Calculated properties

According to r²SCAN, fresnoite-type V₃K₂O₈ (remark: the magnetic order is undecided) has a total magnetic moment per atom of 0.08 μB/atom.
At the an optimally tuned hybrid (PBE-based) level, orthorhombic dicalcium lead tetraoxide in Pbam, No. 55 shows an optimally tuned αSR of 20.3 % and a Wannier function spread (tuning orbital) of 1.11 Å².
At the r²SCAN level, tetragonal NbCr₃Al₂₄Ca₁₆O₆₄ in I4̄, No. 82 shows an enthalpy of formation of -3.13 eV atom⁻¹.
According to optB86b-vdW, orthorhombic TiRb₂P₂ in Ibam, No. 72 has a total magnetic moment per atom of 0.00 μB/atom.
According to the study of doping limits (r2SCAN+rVV10, against HSE06's band edges), monoclinic CdHg₂Se₃ in Cc, No. 9 has a depth of the n-type pinning level below the bottom of the conduction band of -0.85 eV, a VBM-referenced Fermi energy at the hole-doping limit of -0.04 eV and a lower of the n-type and p-type doping limits of -0.85 eV.
At the HSE level, hexagonal SnScH in P6̄m2, No. 187 shows a calculated band-gap energy of 0.00 eV.
At the r²SCAN level, monoclinic ZrHfO(011) surface in P2₁/c, No. 14 shows a molecular NH₃ adsorption energy (DFT, r2SCAN) of -1.13 eV.
According to RPBE, hexagonal InCu₄Mn(101̄0) surface in P6₃mc, No. 186 (remark: on (10−10), next to Cu and Mn) has a final-state energy EFS for H₂ dissociation (adjacent fragments, RPBE) of -0.33 eV.
According to r2SCAN+D4, triclinic Ta₈CuAg₃F₄₈(100) surface in P1̄, No. 2 has an ionization energy of 8.58 eV.
According to an optimally tuned hybrid (PBE-based, with a spin-orbit correction), cubic In₂Zn₅Ba₃O₁₁ in F4̄3m, No. 216 has a min. direct gap minus Eg (optimally tuned hybrid DFT) of 0.00 eV.
At the r2SCAN+rVV10 level, monoclinic PtCd₃Hg₈Te₈S₄ in Cm, No. 8 shows a largest site-resolved magnetic moment of 0.53 μB, a saturation magnetization of 0.00 T and an energy by which FM order is favored over the best competing order of -36 meV per magnetic atom.
At the r²SCAN level, the (001) surface of Sc3Pt7Si4 in C2/m shows a surface energy per unit area of 1.55 J/m^2.